An In atom (neighbours O at 2.03, 2.11, 2.14, 2.20 and 2.22 Å; nearest metal In at 3.19 Å; 4.32 Å from the defect) at an O vacancy holding one H (charge 0; as H on metal; the missing O was bonded to 1 In, 1 Ga and 1 Zn; nearest metals Zn at 1.7 Å, In at 2.1 Å, Ga at 2.5 Å, Zn at 3.2 Å and Zn at 3.5 Å) in a-InGaZnO₄ obtained at a quenching rate of 270 K ps⁻¹ was studied in r2SCAN meta-GGA (remark: not checked against measurements; a learned potential made the glass; this method's Ga and In couplings were 30 to 70% too small in two measured radicals; the isotropic part lacks core polarization; this form is never the stable one in HSE06), where its ¹¹⁵In Fermi contact hyperfine coupling equals 65.2 MHz, its ¹¹⁵In A-tensor principal value (smallest by absolute value) equals 63.5 MHz, its intermediate-magnitude principal value of the ¹¹⁵In hyperfine tensor equals 63.8 MHz and its principal value of A(¹¹⁵In) with the largest magnitude equals 68.4 MHz.
Within LAK on r²SCAN geometries, an In atom (neighbours O at 2.05, 2.13, 2.16, 2.26 and 2.37 Å; nearest metal Ga at 2.79 Å; 2.13 Å from the defect) at an O vacancy (charge +1; the missing O was bonded to 1 In, 1 Ga and 1 Zn; nearest metals Ga at 1.9 Å, In at 2.1 Å, Zn at 2.1 Å, Zn at 3.4 Å and Ga at 3.5 Å) in amorphous multicomponent oxide with In, Ga and Zn cations in a mole ratio of 1:2:1 (remark: not checked against measurements; a learned potential made the glass; the isotropic part lacks core polarization; this form is never the stable one in HSE06) is found to have a ¹¹⁵In Fermi contact hyperfine coupling of 1129 MHz, a ¹¹⁵In A-tensor principal value (smallest by absolute value) of 1081 MHz, an intermediate-magnitude principal value of the ¹¹⁵In hyperfine tensor of 1083 MHz and a principal value of A(¹¹⁵In) with the largest magnitude of 1224 MHz.
Within LAK on r²SCAN geometries, an In atom (neighbours O at 2.03, 2.04, 2.14, 2.26 and 2.33 Å; nearest metal Zn at 2.93 Å; 2.46 Å from the defect) at an O vacancy holding one H (charge 0; as H on metal; the missing O was bonded to 3 In and 1 Zn; nearest metals Zn at 1.9 Å, In at 2.5 Å, Zn at 2.6 Å, In at 2.6 Å and In at 2.8 Å) in amorphous multicomponent oxide with In, Ga and Zn cations in a mole ratio of 5:1:6 (remark: not checked against measurements; a learned potential made the glass; the structure isn't a minimum in HSE06; it may ionize in a larger cell; the isotropic part lacks core polarization; this form is never the stable one in HSE06) is found to have a ¹¹⁵In Fermi contact hyperfine coupling of 197 MHz, a ¹¹⁵In A-tensor principal value (smallest by absolute value) of 193 MHz, an intermediate-magnitude principal value of the ¹¹⁵In hyperfine tensor of 194 MHz and a principal value of A(¹¹⁵In) with the largest magnitude of 205 MHz.
An In atom (neighbours O at 2.07, 2.16, 2.19, 2.21 and 2.24 Å; nearest metal Zn at 2.93 Å; 2.05 Å from the defect) at an O vacancy (charge +1; the missing O was bonded to 1 In and 3 Zn; nearest metals Zn at 1.6 Å, In at 2.1 Å, Zn at 2.1 Å, Zn at 2.5 Å and Zn at 3.1 Å) in amorphous indium zinc oxide with an atomic In:Zn ratio of 1:3 was studied in HSE06 on r²SCAN geometries (remark: not checked against measurements; a learned potential made the glass; it may ionize in a larger cell; this method's Ga and In couplings were 30 to 70% too small in two measured radicals; the isotropic part lacks core polarization; this form is never the stable one in HSE06), where its ¹¹⁵In Fermi contact hyperfine coupling equals 312 MHz, its ¹¹⁵In A-tensor principal value (smallest by absolute value) equals 302 MHz, its intermediate-magnitude principal value of the ¹¹⁵In hyperfine tensor equals 305 MHz and its principal value of A(¹¹⁵In) with the largest magnitude equals 329 MHz.
Within LAK on r²SCAN geometries, an In atom (neighbours O at 2.08, 2.09, 2.10 and 2.18 Å; nearest metal Ga at 2.96 Å; 1.67 Å from the defect) with the most spin in its sphere at an O vacancy holding one H (charge 0; as H on metal; the missing O was bonded to 2 In and 2 Ga; nearest metals In at 1.7 Å, Zn at 1.8 Å, Ga at 2.2 Å, Ga at 3.2 Å and Ga at 3.6 Å) in amorphous multicomponent oxide with In, Ga and Zn cations in a mole ratio of 2:3:1 (remark: not checked against measurements; a learned potential made the glass; it may ionize in a larger cell; the isotropic part lacks core polarization; this form is never the stable one in HSE06) is found to have a ¹¹⁵In Fermi contact hyperfine coupling of 1644 MHz, a ¹¹⁵In A-tensor principal value (smallest by absolute value) of 1565 MHz, an intermediate-magnitude principal value of the ¹¹⁵In hyperfine tensor of 1572 MHz and a principal value of A(¹¹⁵In) with the largest magnitude of 1795 MHz.
Within HSE06 on r²SCAN geometries, an In atom (neighbours O at 1.97, 2.04, 2.09 and 2.10 Å; nearest metal In at 3.06 Å; 2.56 Å from the defect) at an O vacancy (charge +1; the missing O was bonded to 4 In; nearest metals In at 2.1 Å, In at 2.2 Å, In at 2.6 Å, In at 2.6 Å and In at 3.7 Å) in amorphous multicomponent oxide with In, Ga and Zn cations in a mole ratio of 3:1:1 (remark: not checked against measurements; a learned potential made the glass; it may ionize in a larger cell; this method's Ga and In couplings were 30 to 70% too small in two measured radicals; the isotropic part lacks core polarization; this form is never the stable one in HSE06) is found to have a ¹¹⁵In Fermi contact hyperfine coupling of 115 MHz, a ¹¹⁵In A-tensor principal value (smallest by absolute value) of 114 MHz, an intermediate-magnitude principal value of the ¹¹⁵In hyperfine tensor of 114 MHz and a principal value of A(¹¹⁵In) with the largest magnitude of 117 MHz.
The metal with the most spin at an O vacancy (charge +1) in amorphous In-Ga-Zn oxide (In:Ga:Zn = 2:1:2) was studied in HSE06 on r²SCAN geometries (remark: not checked against measurements; a learned potential made the glass; this method's Ga and In couplings were 30 to 70% too small in two measured radicals; the isotropic part lacks core polarization; such forms are almost never the stable ones; most sites may ionize in a larger cell), where its isotropic ¹¹⁵In hyperfine coupling (mean over 7 sites where that is In) equals 3481 MHz, its ¹¹⁵In isotropic hyperfine constant A_iso (lowest of the 7 sites at which that atom is In) equals 1999 MHz, its ¹¹⁵In isotropic hyperfine parameter a_iso (upper end of the range over 7 sites where that metal is In) equals 5157 MHz and its scatter (1σ) of the isotropic ¹¹⁵In hyperfine coupling (over 7 sites where that is In) equals 1043 MHz.
An In atom (neighbours O at 2.11, 2.17, 2.17, 2.18, 2.29 and 2.32 Å; nearest metal Zn at 3.25 Å; 5.1 Å from the defect) at an O vacancy (charge +1; the missing O was bonded to 3 In and 1 Zn; nearest metals In at 1.9 Å, In at 2.1 Å, In at 2.7 Å, Zn at 2.7 Å and In at 3.6 Å) in amorphous multicomponent oxide with In, Ga and Zn cations in a mole ratio of 5:1:3 was studied in HSE06 on r²SCAN geometries (remark: not checked against measurements; a learned potential made the glass; it may ionize in a larger cell; this method's Ga and In couplings were 30 to 70% too small in two measured radicals; the isotropic part lacks core polarization; this form is never the stable one in HSE06), where its ¹¹⁵In Fermi contact hyperfine coupling equals 70.2 MHz, its ¹¹⁵In A-tensor principal value (smallest by absolute value) equals 68.0 MHz, its intermediate-magnitude principal value of the ¹¹⁵In hyperfine tensor equals 68.1 MHz and its principal value of A(¹¹⁵In) with the largest magnitude equals 74.4 MHz.